First-principles data

We ran optB86b-vdW on r2SCAN geometries on La in solid solution in AuAl2 (Fm-3m) (rich limits from the elemental reference phases or the onset of spontaneous vacancy formation, neglecting secondary compound phases) (remark: the same calculation in r2SCAN missed its lab check; this route is in doubt) and found that its Q (V_Al mechanism, equilibrium, Au-rich, from the most stable site) is 0.55 eV and its Al-rich equilibrium activation enthalpy of diffusion via V_Al, with its most stable site as the zero of energy is 1.21 eV.